Task: estimate the PBEsol on HSE06 geometries result for Ti on Ga's site in zinc-blende GaAs [F-43m] (charge 0, spin 1/2, about D2d symmetry, nucleus: As with 4 Ga at 2.45 to 2.46 Å, 6.18 Å from the atom with the most spin, mean of 4 alike) (remark: a mean over unlike nuclei or directions; another electronic state than HSE06's).
Answer: quadrupole coupling eQVzz/h of ⁷⁵As 0.51 MHz and net spin on the atom (in its Voronoi cell) 0.001 electrons